When AgInAl₂O₄ (P6̄m2) is calculated with HSE (remark: doubtful: it includes the strain energy of another functional's geometry), the formation energy is -2.16 eV per atom.